Relaxed structures from a DFT study of Te on Si's site at the 90° Shockley partial in Si (Fd-3m)

They can include metastable forms and reference structures, such as a clean host or a free molecule. Learned potentials proposed many of the starting structures, and made any amorphous part.

The defect in the dipole's cell (Si575Te), relaxed in r2SCAN:
576
Lattice="18.8433 -18.9121 -0.0004 21.0148 18.9121 -0.0003 0 0 15.3992" pbc="T T T"
Si 16.446 -12.995 0.044
Si 23.081 -12.989 0.047
Si 18.664 -12.207 0.041
Si 25.253 -12.151 0.041
Si 11.926 -9.864 0.032
Si 18.632 -9.847 0
Si 14.161 -9.059 -0.001
Si 7.471 -6.653 0.049
Si 9.703 -5.791 0.046
Si 35.839 0.424 0.021
Si 30.663 3.437 0.009
Si 30.692 5.831 0.015
Si 32.938 6.643 0.043
Si 26.247 9.06 0.001
Si 28.486 9.862 0.028
Si 15.167 12.161 0.029
Si 21.757 12.207 0.032
Si 17.353 12.967 0.017
Si 23.971 12.998 0.044
Si 17.285 15.316 0.017
Si 21.007 -16.151 0.098
Si 16.547 -15.353 0.086
Si 9.695 -3.374 0.068
Si 31.831 -2.941 0.061
Si 5.072 -2.747 0.104
Si 35.342 2.752 0.084
Si 8.643 2.897 0.131
Si 4.34 3.57 0.102
Si 23.877 15.358 0.084
Si 19.452 16.142 0.079
Si 38.039 -0.411 0.151
Si 2.493 0.405 0.185
Si 4.747 -0.391 0.257
Si 32.157 -0.693 0.37
Si 9.091 0.619 0.53
Si 11.358 0.628 1.428
Si 15.738 -0.4 1.697
Si 28.889 -0.427 1.73
Si 24.652 0.402 1.728
Si 19.889 -3.552 1.836
Si 13.146 -3.478 1.826
Si 26.464 -3.543 1.842
Si 15.444 -2.746 1.824
Si 22.124 -2.741 1.831
Si 22.393 -0.39 1.77
Si 17.998 0.391 1.763
Si 18.276 2.74 1.822
Si 24.949 2.749 1.838
Si 11.771 2.91 1.788
Si 20.51 3.547 1.837
Si 27.242 3.491 1.845
Si 13.985 3.596 1.808
Si 14.046 5.935 1.847
Si 15.265 -9.881 1.927
Si 21.946 -9.84 1.922
Si 28.51 -9.799 1.872
Si 17.502 -9.082 1.919
Si 24.143 -9.025 1.915
Si 30.718 -6.79 1.866
Si 17.544 -6.712 1.879
Si 24.17 -6.677 1.88
Si 13.08 -5.86 1.88
Si 19.778 -5.913 1.874
Si 26.377 -5.891 1.863
Si 28.679 -2.792 1.853
Si 20.622 5.906 1.872
Si 27.319 5.87 1.888
Si 16.253 6.699 1.869
Si 22.854 6.699 1.882
Si 9.679 6.798 1.865
Si 16.278 9.043 1.907
Si 22.893 9.062 1.918
Si 11.892 9.807 1.868
Si 18.475 9.847 1.914
Si 25.124 9.849 1.93
Si 17.693 -16.143 2.014
Si 19.892 -15.35 2.016
Si 19.784 -12.994 1.97
Si 15.269 -12.269 1.962
Si 21.982 -12.196 1.965
Si 10.807 -9.033 1.954
Si 10.824 -6.627 1.958
Si 32.907 -6.021 1.972
Si 6.317 -5.885 1.979
Si 32.821 -3.698 2.025
Si 6.248 -3.513 2.017
Si 35.014 -2.971 1.976
Si 8.468 -2.65 2.028
Te 34.433 -0.448 2.003
Si 31.706 2.635 1.985
Si 5.436 2.767 2.037
Si 34.06 3.357 2.006
Si 7.564 3.66 2.043
Si 34.047 5.784 1.971
Si 7.502 5.991 1.972
Si 29.577 6.637 1.95
Si 29.598 9.037 1.954
Si 18.447 12.202 1.952
Si 25.106 12.219 1.964
Si 20.645 12.995 1.964
Si 20.551 15.349 2.008
Si 22.743 16.151 2.018
Si 1.428 -0.401 2.105
Si 39.039 0.413 2.097
Si 31.07 0.335 2.156
Si 5.812 0.422 2.207
Si 8.091 -0.312 2.39
Si 12.372 -0.307 3.422
Si 14.664 0.403 3.597
Si 27.79 0.365 3.623
Si 12.024 -2.649 3.742
Si 19.069 -0.405 3.696
Si 25.58 -0.397 3.706
Si 21.32 0.405 3.706
Si 14.99 2.747 3.724
Si 10.77 3.759 3.739
Si 18.626 -9.854 3.848
Si 25.219 -9.824 3.844
Si 14.157 -9.064 3.846
Si 20.841 -9.057 3.841
Si 27.414 -9.048 3.799
Si 14.191 -6.68 3.807
Si 20.87 -6.701 3.804
Si 27.415 -6.728 3.787
Si 29.633 -6.053 3.784
Si 16.444 -5.912 3.798
Si 23.082 -5.896 3.799
Si 29.64 -3.747 3.767
Si 16.545 -3.547 3.755
Si 23.177 -3.543 3.764
Si 18.805 -2.758 3.758
Si 25.391 -2.75 3.756
Si 28.302 2.686 3.806
Si 21.592 2.756 3.761
Si 17.212 3.535 3.751
Si 23.849 3.549 3.768
Si 17.317 5.891 3.789
Si 23.957 5.911 3.804
Si 10.774 6.065 3.778
Si 12.993 6.743 3.776
Si 19.531 6.695 3.8
Si 26.209 6.683 3.819
Si 12.995 9.064 3.796
Si 19.568 9.053 3.835
Si 15.198 9.826 3.839
Si 21.783 9.847 3.847
Si 21.006 -16.154 3.95
Si 16.536 -15.364 3.925
Si 16.442 -13.006 3.887
Si 23.079 -12.993 3.896
Si 18.658 -12.213 3.887
Si 25.25 -12.158 3.89
Si 11.92 -9.871 3.873
Si 7.472 -6.655 3.899
Si 9.704 -5.792 3.895
Si 9.697 -3.375 3.917
Si 35.344 2.72 3.948
Si 30.637 3.414 3.933
Si 30.678 5.816 3.902
Si 32.926 6.634 3.888
Si 26.246 9.061 3.852
Si 28.486 9.86 3.88
Si 15.171 12.158 3.889
Si 21.757 12.206 3.885
Si 17.346 12.991 3.883
Si 23.971 12.998 3.894
Si 23.879 15.356 3.937
Si 19.443 16.158 3.94
Si 31.763 -2.871 3.966
Si 5.073 -2.748 3.955
Si 38.006 -0.399 4.042
Si 2.495 0.403 4.038
Si 8.645 2.897 3.98
Si 4.338 3.567 3.951
Si 17.269 15.349 3.954
Si 4.748 -0.392 4.106
Si 35.804 0.419 4.191
Si 31.178 -0.614 4.342
Si 9.095 0.62 4.38
Si 28.965 -0.641 5.349
Si 11.361 0.628 5.277
Si 15.737 -0.4 5.548
Si 17.997 0.389 5.616
Si 24.572 0.42 5.64
Si 11.771 2.911 5.638
Si 28.514 -9.795 5.722
Si 30.73 -6.785 5.718
Si 17.55 -6.7 5.73
Si 24.146 -6.705 5.728
Si 13.081 -5.861 5.728
Si 19.781 -5.908 5.726
Si 26.349 -5.94 5.71
Si 26.397 -3.608 5.682
Si 13.146 -3.479 5.675
Si 19.885 -3.549 5.691
Si 28.602 -2.925 5.665
Si 15.444 -2.747 5.674
Si 22.117 -2.742 5.689
Si 22.344 -0.388 5.656
Si 18.275 2.738 5.673
Si 24.925 2.761 5.705
Si 20.508 3.546 5.689
Si 27.216 3.517 5.727
Si 13.985 3.596 5.657
Si 14.046 5.935 5.697
Si 20.622 5.905 5.722
Si 16.254 6.697 5.719
Si 22.853 6.699 5.734
Si 9.681 6.801 5.715
Si 11.898 9.811 5.721
Si 13.078 -13.024 5.82
Si 19.778 -13.001 5.818
Si 15.307 -12.22 5.808
Si 21.975 -12.205 5.814
Si 21.935 -9.852 5.771
Si 15.285 -9.849 5.776
Si 17.516 -9.063 5.768
Si 10.808 -9.036 5.802
Si 24.13 -9.046 5.764
Si 10.825 -6.629 5.806
Si 32.908 -5.978 5.807
Si 6.319 -5.885 5.829
Si 31.93 2.677 5.85
Si 34.164 3.517 5.847
Si 27.309 5.888 5.754
Si 7.504 5.994 5.821
Si 29.57 6.645 5.818
Si 16.278 9.04 5.758
Si 29.597 9.043 5.811
Si 22.894 9.061 5.768
Si 18.474 9.848 5.764
Si 25.124 9.85 5.782
Si 18.446 12.202 5.805
Si 25.107 12.219 5.814
Si 20.644 12.998 5.814
Si 17.685 -16.153 5.856
Si 19.884 -15.356 5.864
Si 32.853 -3.644 5.872
Si 6.251 -3.514 5.866
Si 34.983 -2.76 5.868
Si 8.471 -2.65 5.877
Si 39.065 0.409 5.949
Si 5.439 2.768 5.886
Si 7.566 3.662 5.893
Si 20.548 15.353 5.859
Si 22.744 16.151 5.868
Si 1.45 -0.401 5.967
Si 34.598 -0.419 6.01
Si 32.297 0.338 6.14
Si 5.819 0.423 6.052
Si 8.094 -0.312 6.238
Si 12.372 -0.306 7.274
Si 28.012 0.312 7.336
Si 14.664 0.403 7.449
Si 25.721 -0.397 7.491
Si 27.418 -6.73 7.637
Si 29.637 -6.051 7.635
Si 23.089 -5.891 7.65
Si 29.64 -3.748 7.603
Si 16.543 -3.545 7.608
Si 23.188 -3.534 7.617
Si 18.802 -2.757 7.613
Si 25.407 -2.743 7.599
Si 12.025 -2.649 7.592
Si 19.053 -0.404 7.561
Si 21.295 0.409 7.583
Si 14.988 2.748 7.576
Si 28.375 2.66 7.609
Si 21.584 2.759 7.619
Si 17.211 3.532 7.601
Si 23.84 3.557 7.633
Si 10.769 3.759 7.589
Si 17.317 5.887 7.638
Si 10.774 6.065 7.628
Si 12.992 6.741 7.627
Si 19.53 6.694 7.65
Si 12.996 9.062 7.648
Si 16.449 -12.996 7.739
Si 23.08 -12.992 7.745
Si 18.664 -12.207 7.736
Si 25.252 -12.157 7.74
Si 11.922 -9.854 7.728
Si 18.631 -9.847 7.698
Si 25.22 -9.825 7.694
Si 14.162 -9.055 7.697
Si 20.845 -9.053 7.692
Si 27.417 -9.049 7.651
Si 14.192 -6.674 7.659
Si 20.876 -6.695 7.656
Si 16.445 -5.908 7.65
Si 9.706 -5.791 7.744
Si 30.705 5.799 7.741
Si 23.953 5.917 7.662
Si 26.205 6.692 7.679
Si 32.939 6.661 7.742
Si 19.569 9.052 7.683
Si 26.245 9.068 7.708
Si 15.193 9.835 7.683
Si 21.783 9.848 7.696
Si 28.486 9.865 7.734
Si 15.165 12.17 7.725
Si 21.759 12.207 7.732
Si 17.341 12.997 7.729
Si 23.973 12.998 7.743
Si 21.013 -16.153 7.794
Si 16.547 -15.356 7.772
Si 7.473 -6.651 7.751
Si 9.698 -3.375 7.766
Si 31.77 -2.879 7.807
Si 5.077 -2.746 7.803
Si 37.948 -0.396 7.848
Si 35.348 2.75 7.779
Si 8.643 2.898 7.831
Si 30.712 3.384 7.756
Si 4.343 3.569 7.8
Si 17.25 15.348 7.775
Si 23.882 15.356 7.782
Si 19.425 16.159 7.782
Si 2.526 0.408 7.883
Si 35.679 0.395 7.897
Si 4.769 -0.39 7.958
Si 31.331 -0.595 8.171
Si 9.094 0.62 8.23
Si 11.358 0.628 9.128
Si 29.076 -0.604 9.171
Si 15.731 -0.399 9.405
Si 24.671 0.403 9.445
Si 26.433 -3.579 9.526
Si 13.145 -3.477 9.528
Si 19.893 -3.544 9.541
Si 28.651 -2.889 9.507
Si 15.444 -2.746 9.527
Si 22.128 -2.737 9.538
Si 22.406 -0.388 9.485
Si 17.989 0.391 9.478
Si 18.27 2.74 9.527
Si 24.961 2.751 9.539
Si 11.77 2.911 9.489
Si 20.502 3.549 9.543
Si 27.263 3.485 9.545
Si 13.983 3.598 9.509
Si 14.044 5.938 9.55
Si 15.289 -9.842 9.626
Si 21.943 -9.844 9.622
Si 28.515 -9.795 9.574
Si 17.521 -9.058 9.618
Si 24.139 -9.035 9.614
Si 30.733 -6.783 9.57
Si 17.554 -6.695 9.58
Si 24.162 -6.691 9.578
Si 13.081 -5.858 9.58
Si 19.787 -5.903 9.576
Si 26.368 -5.919 9.558
Si 20.619 5.907 9.573
Si 27.327 5.866 9.589
Si 16.253 6.697 9.565
Si 22.849 6.704 9.587
Si 9.681 6.801 9.566
Si 16.279 9.039 9.598
Si 22.892 9.065 9.619
Si 11.899 9.813 9.572
Si 18.475 9.846 9.61
Si 25.121 9.856 9.633
Si 18.447 12.199 9.643
Si 17.699 -16.144 9.702
Si 19.894 -15.349 9.708
Si 13.087 -13.018 9.669
Si 19.785 -12.994 9.666
Si 15.314 -12.212 9.658
Si 21.982 -12.198 9.663
Si 10.809 -9.027 9.655
Si 10.824 -6.623 9.659
Si 32.914 -5.98 9.655
Si 6.318 -5.88 9.679
Si 32.858 -3.647 9.716
Si 6.251 -3.51 9.715
Si 34.993 -2.762 9.703
Si 8.472 -2.65 9.728
Si 39.056 0.411 9.749
Si 31.956 2.656 9.706
Si 5.439 2.769 9.737
Si 34.177 3.523 9.693
Si 7.566 3.663 9.744
Si 7.503 5.994 9.672
Si 29.586 6.633 9.655
Si 29.603 9.037 9.656
Si 25.107 12.223 9.665
Si 20.643 12.998 9.658
Si 20.549 15.353 9.694
Si 22.744 16.151 9.709
Si 1.44 -0.4 9.779
Si 34.64 -0.413 9.842
Si 5.827 0.424 9.907
Si 32.361 0.316 10.027
Si 8.099 -0.311 10.093
Si 12.366 -0.306 11.125
Si 28.08 0.313 11.198
Si 25.773 -0.393 11.339
Si 14.656 0.403 11.301
Si 25.428 -2.735 11.447
Si 12.022 -2.649 11.444
Si 19.081 -0.403 11.403
Si 21.339 0.405 11.416
Si 14.987 2.747 11.426
Si 10.77 3.76 11.441
Si 18.637 -9.841 11.548
Si 25.222 -9.82 11.544
Si 14.165 -9.051 11.548
Si 20.851 -9.047 11.542
Si 27.418 -9.042 11.501
Si 14.195 -6.671 11.51
Si 20.884 -6.689 11.505
Si 27.424 -6.721 11.488
Si 29.642 -6.039 11.485
Si 16.449 -5.905 11.5
Si 23.098 -5.883 11.499
Si 29.654 -3.733 11.457
Si 16.548 -3.542 11.458
Si 23.204 -3.527 11.463
Si 18.81 -2.754 11.463
Si 28.393 2.663 11.461
Si 21.596 2.757 11.46
Si 17.207 3.537 11.453
Si 23.854 3.548 11.465
Si 17.314 5.894 11.489
Si 23.959 5.911 11.503
Si 10.773 6.065 11.48
Si 12.99 6.747 11.48
Si 19.529 6.695 11.5
Si 26.211 6.683 11.512
Si 12.992 9.07 11.503
Si 19.568 9.051 11.531
Si 26.247 9.062 11.55
Si 15.198 9.821 11.526
Si 21.781 9.849 11.546
Si 21.005 -16.151 11.644
Si 16.563 -15.344 11.621
Si 16.458 -12.986 11.588
Si 23.079 -12.99 11.596
Si 18.672 -12.2 11.586
Si 25.252 -12.155 11.591
Si 11.926 -9.851 11.578
Si 7.472 -6.65 11.597
Si 9.704 -5.791 11.597
Si 9.696 -3.375 11.619
Si 35.371 2.763 11.619
Si 30.727 3.385 11.599
Si 30.712 5.802 11.587
Si 32.945 6.663 11.59
Si 28.485 9.867 11.575
Si 15.178 12.149 11.56
Si 21.757 12.208 11.579
Si 17.349 12.988 11.571
Si 23.971 13 11.593
Si 17.263 15.339 11.605
Si 23.88 15.359 11.63
Si 19.438 16.153 11.621
Si 31.79 -2.885 11.658
Si 5.074 -2.746 11.651
Si 38.018 -0.396 11.676
Si 2.498 0.405 11.718
Si 35.796 0.42 11.67
Si 8.645 2.898 11.682
Si 4.338 3.569 11.65
Si 4.751 -0.39 11.799
Si 31.367 -0.601 12.035
Si 9.095 0.62 12.084
Si 11.357 0.629 12.981
Si 29.129 -0.595 13.065
Si 15.736 -0.4 13.247
Si 22.429 -0.386 13.335
Si 17.996 0.391 13.314
Si 24.703 0.402 13.295
Si 11.771 2.911 13.339
Si 28.514 -9.79 13.425
Si 30.727 -6.76 13.431
Si 17.558 -6.693 13.43
Si 24.166 -6.687 13.429
Si 13.081 -5.86 13.431
Si 19.791 -5.901 13.426
Si 26.372 -5.912 13.411
Si 26.442 -3.572 13.38
Si 13.145 -3.478 13.377
Si 19.903 -3.542 13.39
Si 28.654 -2.868 13.357
Si 15.444 -2.746 13.375
Si 22.141 -2.734 13.387
Si 18.275 2.741 13.372
Si 24.957 2.752 13.382
Si 20.51 3.548 13.387
Si 27.246 3.497 13.377
Si 13.984 3.597 13.359
Si 14.046 5.935 13.397
Si 20.622 5.906 13.421
Si 27.322 5.874 13.431
Si 16.252 6.701 13.418
Si 22.854 6.699 13.432
Si 9.681 6.805 13.416
Si 11.893 9.83 13.428
Si 13.095 -13.012 13.518
Si 19.782 -12.994 13.52
Si 15.32 -12.208 13.509
Si 21.98 -12.197 13.515
Si 15.293 -9.839 13.477
Si 21.944 -9.842 13.473
Si 17.524 -9.056 13.469
Si 10.81 -9.033 13.507
Si 24.14 -9.032 13.465
Si 10.825 -6.627 13.51
Si 32.93 -6.016 13.489
Si 6.317 -5.884 13.528
Si 32.893 -3.699 13.537
Si 35.008 -2.772 13.525
Si 34.188 3.531 13.536
Si 7.503 5.996 13.522
Si 29.576 6.651 13.487
Si 16.277 9.043 13.453
Si 29.598 9.047 13.497
Si 22.893 9.062 13.467
Si 18.477 9.84 13.459
Si 25.124 9.85 13.479
Si 18.451 12.189 13.487
Si 25.105 12.22 13.513
Si 20.645 12.995 13.508
Si 20.553 15.35 13.54
Si 17.691 -16.143 13.56
Si 19.89 -15.349 13.564
Si 6.247 -3.512 13.566
Si 8.467 -2.65 13.578
Si 1.444 -0.398 13.64
Si 34.739 -0.411 13.564
Si 39.062 0.414 13.609
Si 31.967 2.688 13.556
Si 5.436 2.77 13.586
Si 7.564 3.664 13.593
Si 22.746 16.151 13.561
Si 5.809 0.423 13.754
Si 32.525 0.375 13.758
Si 8.088 -0.311 13.939
Si 12.371 -0.306 14.974
Si 28.115 0.338 15.069
Si 14.663 0.403 15.147
Si 19.072 -0.404 15.244
Si 25.798 -0.389 15.203
Si 21.325 0.405 15.25
Si 27.43 -6.707 15.342
Si 29.639 -5.987 15.348
Si 16.446 -5.91 15.349
Si 23.099 -5.881 15.349
Si 29.646 -3.661 15.324
Si 16.546 -3.546 15.306
Si 23.211 -3.524 15.316
Si 18.806 -2.756 15.307
Si 25.439 -2.73 15.303
Si 12.023 -2.649 15.293
Si 14.99 2.748 15.274
Si 28.357 2.69 15.295
Si 21.595 2.757 15.308
Si 17.212 3.536 15.3
Si 23.855 3.547 15.314
Si 10.768 3.759 15.288
Si 17.317 5.893 15.338
Si 10.773 6.064 15.328
Si 12.992 6.742 15.326
Si 19.531 6.695 15.35
Si 12.995 9.063 15.346
Si 25.225 -9.815 15.394
Si 20.848 -9.049 15.393
Si 27.421 -9.032 15.352
Si 14.193 -6.676 15.36
Si 20.883 -6.691 15.355
Si 23.959 5.91 15.352
Si 26.212 6.68 15.364
Si 19.568 9.053 15.384
Si 15.196 9.828 15.385
Si 21.783 9.848 15.396
